formula	space group	case	functional	remark	result
gaseous GaF3(NH2Me)	-	-	PBE0-D3(BJ)	-	central-atom-to-ligand Ga-F distance 1.751 Å; central-atom-to-ligand Ga-N distance 2.031 Å; intrinsic atomic orbital partial charge on the central gallium 1.46 e; QTAIM charge on the central Ga 2.05 e
hydroxylated m-ZrO$_{2}$(-111) surface (4.5 bridging OH/nm²)	-	reaction O-H* + Ru(EtCp)2 → O-Ru(EtCp)* + EtCpH (Ru(EtCp)2 = bis(ethylcyclopentadienyl)ruthenium) at a full inhibitor layer of bis(dimethylamino)dimethylsilane (bound by SiMe2(NMe2)2 + H* → SiC4H12N* + C2H7N; 2.3 per nm²), less one molecule per cell,, A = 1.33 nm² per cell	HSE06-D3(BJ)//r2SCAN+rVV10	not checked against measurements	E$_{TS}$ relative to the separated reactants 1.55 eV; transition-state energy relative to the adsorbed state 2.91 eV; ΔE‡ shift of the TS level by the inhibitor (inhibited − uninhibited, best site on each) 0.77 eV; ΔE$_{rxn}$ (separated reactants → adsorbed products) 0.72 eV; reaction energy to the fully separated products, referenced to the separated reactants 0.81 eV
S_ad on free-standing ML GaS	-	-	rev-vdW-DF2	the same atoms are lower as another defect; not checked against measurements	binding energy of the free neutral atom to the sheet (positive if bound) 1.73 eV
InGaZnO4 (R3m) with Sb on 25% of the In sites (3.1×10²¹ cm⁻³)	-	crystal with Ga and Zn in separate layers, periodic array of neutral dopants, at the undoped r2SCAN lattice, no spin-orbit coupling	HSE06 on r2SCAN geometries	not checked against measurements	mean energy of the Sb p level in the conduction band (above the valence band edge) 6.40 eV; bottom of the Sb p level in the conduction band (above the valence band edge) 6.11 eV; top of the Sb p level in the conduction band (above the valence band edge) 6.68 eV; filling of the Sb p level in the conduction band 0.0 %; share on Sb of the Sb p level in the conduction band 39 %
α-Al$_{2}$O$_{3}$	-	Ru at the Al position, global-minimum configuration found for each charge state	r2SCAN	not checked against measurements	lowest principal value of the defect elastic dipole, q = -1, Fermi energy at the valence-band maximum (expansion positive) 7.3 eV; elastic dipole tensor, middle principal component, q = -1, E$_{F}$ at VBM, positive if the defect expands the lattice 15.9 eV; highest principal component of the elastic dipole tensor, P$_{max}$ (charge state -1, Fermi level at the valence band maximum, positive for expansion of the host) 15.9 eV
gaseous RhCl(CO)2⁻	-	doublet, anion of: dicarbonylchlororhodium	ωB97X-D3(BJ)	-	Rh–Cl interatomic distance 2.392 Å; centre-to-ligand Rh–C distance 1.844 Å; carbon–rhodium–carbon angle 93 °; smallest angle between Rh–C and Rh–Cl bonds at the same Rh atom 129 °; largest angle subtended at Rh by C and Cl 139 °
alpha-quartz SiO$_{2}$	-	Au at the Si position, charge -2, spin 1/2, about C1 symmetry, nucleus: O with 2 Si at 1.59 to 1.64 Å, 4.73 Å from the atom with the most spin	r2SCAN on HSE06 geometries	in a test radical the isotropic part was over 25% off the all-electron value	Fermi contact hyperfine coupling a$_{iso}$ of ¹⁷O -8.93 MHz; A$_{dip}$(¹⁷O) (A∥ = A$_{iso}$ + 2A_dip) -1.20 MHz
SiCl4 adsorbed on hydroxylated monoclinic HfO2(001), with 7.6 bridging OH per nm²	-	coverage 0.95 per nm², intact	r2SCAN+rVV10	not checked against measurements	electronic adsorption energy ΔE$_{ads}$, exothermic negative -1.70 eV
gaseous cyclo[CH(SiI3)CHCHCHCH]	-	-	PBE0-D3(BJ)	-	minimum Si-I distance 2.430 Å; max. Si-I bond length 2.44 Å; d(Si-C) 1.89 Å; minimum C-H distance 1.080 Å; max. C-H bond length 1.09 Å; shortest C-C distance 1.350 Å
adsorbed layer of F atoms on Rh(111)	-	in-plane cell area 1.01 nm²	optB88-vdW//rev-vdW-DF2	the surface itself rearranges	average formation energy per adsorbed species at 17.9 per square nanometre, relative to F$_{2}$ in the gas phase -1.81 eV
gas-phase dissociation iPr-amd⁻ → CH3CNCH(CH3)2⁻ + NiPr	-	parent molecule: the neutral radical of the N,N'-diisopropylacetamidinato ligand	ωB97M-V//ωB97X-D3(BJ)	not checked against measurements	ΔE of dissociation at 0 K 4.70 eV
the aqueous half-reaction [Cu(CHO2)(H2O)5]⁺ + e⁻ ⇌ [Cu(CHO2)(H2O)3] + 2 H2O	-	ligand, in any protonation state: formate	PBE0-D3(BJ)/SMD//B3LYP-D4 with 12 explicit outer waters	the method's mean absolute error on like measurements is 0.19 V	standard potential E° vs. SHE 0.25 V
gas-phase dissociation Ge(CF3)⁺ (rearranged) → Ge + CF3⁺	-	-	ωB97M-V//ωB97X-D3(BJ)	not checked against measurements; an atom's spin-orbit lowering may be too small	ΔE of dissociation at 0 K 4.36 eV
amorphous Si$_{3}$N$_{4}$ film surface with NH$_{2}$ and NH site densities of 4.3 and 4.3 nm⁻², respectively	-	bis(ethylcyclopentadienyl)ruthenium adsorbed on a full inhibitor layer of benzotriazole (bound by benzotriazole + NH2* → C6H4N3* + NH3; 3.4 per nm²), A = 1.16 nm² per cell	r2SCAN+rVV10	one patch of a glass that a learned potential made; the slab has a lower form	minimum interatomic distance between Ru of the adsorbed molecule and H of the inhibitor layer 3.19 Å; Ru height of the precursor above the pristine layer's top heavy atom 1.7 Å; net molecular charge in the adsorbed state (Bader partitioning) 0.00 e
Zr(NEtMe)4 adsorbed on TiN(111), with a full layer of O in the places of the next N	-	associative (non-dissociative) adsorption at 0.68 nm⁻²	r2SCAN+rVV10	not checked against measurements; an idealized termination; a bond of the surface opens	electronic adsorption energy ΔE$_{ads}$, exothermic negative -2.18 eV
reaction 3 MoO2F2(g) + 2 CH3CH2I(g) → Mo(s) + 2 MoOF3(g) + 4 CO(g) + 5 H2(g) + 2 I(g)	-	-	ωB97M(2) with measured sublimation enthalpies	the same calculation in ωB97M-V missed its lab check	reaction enthalpy at 298 K 9.02 eV
Ru(0001) with 1 ML of H in fcc sites	-	O atom (in HO4Ru; bonded to Ru; one of 2 alike) of reacted RuO4 (turned into HO4Ru (with H from the slab, on Ru)), areal coverage of 0.99 per square nanometer	RPBE ΔSCF on r2SCAN+rVV10 geometries	not checked against measurements; other products may be lower	O 1s binding energy plus the adsorbate-free surface's work function minus the 1s binding energy of O bonded to Ru in gaseous RuO$_{4}$ -4.96 eV
ethylenediamine-assisted hydrolysis of the Si–O bond in SiF$_{3}$-OSiH$_{3}$ (SiO$_{2}$ cluster model) in aqueous solution	-	3 additional explicit water molecules, 1 M etchant, associative mechanism	B3LYP-D4/C-PCM	this method missed its lab check; another path, with a much lower barrier, may be taken instead	increase in Gibbs energy at 25 °C across the pair of points setting the barrier in ωB97M-V 52.5 kJ/mol
Ag at the Cu(111)/TiN(111) coincidence interface with Ti-terminated TiN	-	one impurity atom per 0.66 nm², near-coincidence match of 4:3 surface cells, in-plane rotation 30°, misfit accommodated by straining TiN -2.4% and -2.4%	PBEsol	the same calculation in r2SCAN missed its lab check; an idealized interface, with no sites tried inside the TiN; the conductor would break within itself first	Rice-Wang change in work of separation per solute atom, solute on the TiN fracture surface (negative if embrittling) -0.58 eV
B1 MgO	-	B at the Mg position, charge -1, atom: O with 1 B at 1.36 Å and 5 Mg at 2.20 to 2.23 Å, 1.4 Å from the defect	r2SCAN ΔSCF	such values missed their lab check	O 1s binding energy shift with respect to the pristine bulk 1.82 eV; initial-state contribution to the O 1s core-level shift relative to the perfect crystal 1.89 eV; final-state relaxation contribution to the O 1s BE shift from the perfect-lattice value -0.07 eV
hexagonal La2O3	P-3m1	vacancy of O next to interstitial H, charge -2, spin 3/2, on the O site with 4 La at a mean 2.39 Å, about C3v symmetry, nucleus: O with 6 La at 2.68 to 2.83 Å, 6.52 Å from the atom with the most spin, mean of 3 alike	DD-PBE0 on HSE06 geometries	the ground state is unsure	Fermi contact hyperfine coupling a$_{iso}$ of ¹⁷O -2.01 MHz; A$_{dip}$(¹⁷O) (A∥ = A$_{iso}$ + 2A_dip) -0.32 MHz; nuclear quadrupole coupling constant of ¹⁷O 0.61 MHz; atomic spin population (Voronoi partitioning) 0.010 electrons
Al$_{2}$Au	Fm-3m	Au monovacancy	r2SCAN	not checked against measurements	migration volume ΔV$_{m}$ 5.4 Å³; Vineyard prefactor 5.1 THz; magnitude of the imaginary frequency at the saddle point 2.5 THz
gaseous SiH2(NMe2)2⁺	-	doublet, cation of: bis(dimethylamino)silane	ωB97X-D3(BJ)	-	ZPE 4.971 eV
Al$_{3}$La$_{2}$Ge$_{4}$	Cmce	relaxed using the r2SCAN functional, a the shortest axis and b the longest	r2SCAN + Boltzmann transport with a constant mean free path	this method missed its lab check; the mean Hall coefficient's sign depends on the scattering that is assumed; the bands' parts of the mean Hall coefficient nearly cancel, so unequal scattering could change even its sign; so anisotropic that a polycrystal's value can lie far from the mean	ordinary low-field Hall coefficient R$_{H}$ for B ∥ a at 295 K (negative for electrons) -5.20 ×10⁻¹⁰ m³/C; ordinary R$_{H}$ (B ∥ b, B → 0, 295 K) 3.74 ×10⁻¹⁰ m³/C; low-field ordinary Hall coeff. (295 K, B ∥ c, n-type negative) -3.81 ×10⁻¹⁰ m³/C; ordinary ⟨R$_{H}$⟩ (295 K, B → 0, orientation average) -1.75 ×10⁻¹⁰ m³/C
amorphous CaMgSi2O6	-	reaction Mg-O + H2O → Mg-OH + H-O of one molecule with one Mg-O bond, at one 2.01 Å bond picked as typical, with the attacked Mg bonded to 6 O, and the leaving O to 1 Si, 2 Mg and 1 Ca at angles of 100°, 110° and 126° to the bond	r2SCAN+rVV10	not checked against measurements; a learned potential made the glass; other bonds change too; the search is unsure in glasses with a metal	relative energy ΔE of the reactant complex (free gas + empty glass = 0) -0.03 eV
gas-phase dissociative ionization e⁻ + GaEt2Cl → GaEt2⁺ + Cl + 2 e⁻	-	-	r2SCAN-D4//ωB97X-D3(BJ)	not checked against measurements	thermochemical threshold E$_{th}$(0 K) 10.54 eV
S replacing Al at the Σ3 (112) symmetric tilt boundary about [1-10] in Cu3Au-type Al$_{3}$Sc	-	1 solute atom per 1.64 nm²	RPBE	not checked against measurements; the cut leaves faces that lie above the crystal's plain ones	Rice-Wang embrittlement energy per solute atom, signed negative for embrittlers and positive for cohesion enhancers, solute not redistributed after cleavage -1.34 eV
an extra Co atom in amorphous InGaZnO4	-	charge +2, mean over cells	r2SCAN+rVV10 on r2SCAN geometries	not checked against measurements; a learned potential made the glass; an electronic state is unsure	barrier for 10 Å migration out of its deepest site 2.23 eV
bilayer of a-HfO$_{2}$ on top of a-InGa$_{3}$Zn$_{2}$O$_{8}$	-	In atom (bonded to 6 O at 2.08 to 2.46 Å; 3.5 Å into the amorphous InGa3Zn2O8 from the interface) in a stack	HSE06	one small model of the interface	In IAO charge (ground state) 1.19 e
CH$_{3}$N/MoSi$_{2}$(110) (tetragonal phase, Mo/Si-terminated)	-	-	RPBE//rev-vdW-DF2	the same calculation in rev-vdW-DF2 missed its lab check	ΔE$_{form}$ with CH$_{4}$, NH$_{3}$ and H$_{2}$ gases as the energy reference 0.69 eV
Hf on Mo's site beside a vacancy of Te in free-standing monolayer 2H-MoTe2	-	-	dielectric-dependent range-separated hybrid r2SCAN	-	lowest-energy charge state for a mid-gap Fermi level -1 e; upper end of the range of stable charges 1 e; q$_{min}$ (stable charge states) -2 e
first intermediate in the aqueous cleavage of the Si-Si bond of Si(SiH3)2(OH)-SiH3 (a cluster model of silicon) by F⁻ with NH4⁺	-	3 further explicit waters, etchant at 1 mol/L, its parts already together, associative path; at this point: adduct	ωB97M-V/SMD//B3LYP-D4	-	Si(central)–Si(leaving) Wiberg index 0.96; charge of the central Si in Knizia's intrinsic atomic orbital scheme 0.52 e; leaving Si atom charge (IAO) 0.37 e; new-bond Si–F Wiberg index 0.16